Simulation summary

α-quartz SiO$_{2}$(0001) surface with a geminal silanol density of 9.7 nm⁻², ordered monolayer of the aminosilane C12H29NSi (O-H* + R-SiMe2(NMe2) → O-SiMe2R* + HNMe2, R = octyl) by optB88-vdW on rev-vdW-DF2 geometries (remark: not checked against measurements; a small difference, which magnifies errors) → reaction energy ΔE$_{r}$ per molecule inserted into the monolayer (from 1.95 to 2.44 molecules/nm², negative if downhill) -1.3 eV, reaction energy ΔE$_{r}$ per molecule inserted into the monolayer (from 2.44 to 3.25 molecules/nm², negative if downhill) -0.2 eV
one N atom replacing one O atom in a-InGaZnO$_{4}$ at a reduced density of 4.75 g/cm³, where the host O had one 1.82 Å bond to Ga and two bonds to In of 2.06 and 2.11 Å by HSE06 (relaxed in HSE06) (remark: a learned potential made the glass; not checked against measurements, and a related check on crystals missed; one site in one model) → effective Hubbard correlation energy U of the defect 0.48 eV
the reaction cyclo[CCHCHCHCHCH]* → cyclo[CCCHCHCHCH]* + H* on Mo(321) by RPBE//rev-vdW-DF2 (remark: not checked against measurements) → reaction energy with each species adsorbed separately -0.59 eV
reaction Ru(chd)* + O* → Ru* + cyclo[CH(O)CH2CH2CHCHCH]* on Ru(10-11), chd: 1,3-cyclohexadiene by RPBE//rev-vdW-DF2 (remark: this method puts whole depositions too far uphill) → reaction energy with each species adsorbed separately 0.92 eV
substrate-free HfO$_{2}$ film 5 cation layers thick, cut parallel to the ($\bar{1}$11) plane of the monoclinic P21/c crystal, NH$_{3}$ uptake: 3 per 44 Å² per face by LDA on r2SCAN+rVV10 geometries (remark: not checked against measurements; sensitive to the arrangement of H) → abs(E$_{vac}$(top face) − E$_{vac}$(bottom face)) 0.01 eV
orthorhombic Pca2_1 ZrO$_{2}$:Ca (3.12% of cation sites) with compensating vacancies on 1.56% and additional uncompensated vacancies on 1.56% of the O sites, σ = 0, Zr$_{31}$CaO$_{62}$ SQS (one configuration), monodomain, direction 1 = longest axis, direction 3 = +P defined from the fluorite structure by r2SCAN+rVV10 (remark: not checked against measurements) → piezoelectric stress constant e33 -1.63 C/m2, piezoelectric stress constant e31 -1.12 C/m2, piezoelectric stress constant e32 -1.74 C/m2, piezoelectric stress constant e15 -0.14 C/m2, piezoelectric stress constant e24 0.73 C/m2